{"compound": "HfSnS2Se2", "space_group": "P3m1", "method": "rev-vdW-DF2", "a-axis lattice constant [Å]": 3.733, "c [Å]": 12.14}
{"compound": "GaInPSb", "space_group": "P3m1", "system": "substitutional Si on the P site, -2.4% biaxial strain in the (0001) plane (indexed on the ordered cell), 11.1% Si doping", "method": "GGA-PBE", "a-axis lattice constant [Å]": 4.187, "c [Å]": 7.172, "mean dopant-site bond length (CN = 4) [Å]": 2.506, "lattice volume change on a per-atom basis [%]": 0.472}
{"compound": "CdZn3S3Se", "space_group": "Cm", "system": "under +1.6% of biaxial strain in the (001) plane (on the ordered crystal's own axes)", "method": "GGA-PBE", "a-axis lattice constant [Å]": 14.69, "b [Å]": 4.034, "c [Å]": 6.856}
{"compound": "Lu₄S₅O", "space_group": "C2", "system": "substitutional As on the S site (site 3 of 3), 5% As doping", "method": "r²SCAN", "a-axis lattice constant [Å]": 11.43, "b [Å]": 6.480, "c [Å]": 6.789, "mean dopant-site bond length (CN = 4) [Å]": 2.825, "lattice volume change on a per-atom basis [%]": 0.710}